According to PBEsol, HgZn3Se3Te (space group P3m1) has a compression modulus of 56 GPa.